When Pt_Si at a Lomer edge dislocation in Si in Fd3̄m, #227 (Burgers vector 1/2⟨110⟩, line along ⟨110⟩, glide plane (001), core structure: 5/7 ring, one defect per 15.4 Å of line) is calculated with r2SCAN (remark: this method missed its lab check; the crystal between the cell's cores is strongly sheared), the binding energy to the dislocation in charge state 0 (positive = attractive) is 1.16 eV.